Formula  Symmetry  Functional  Remark  Excess enthalpy over a mechanical mixture of P3121 LaGaN2 and P3121 YGaN2 [meV atom⁻¹]
LaY2Ga3N6  C2  WC  doubtful: it includes the strain energy of another functional's geometry  -4.566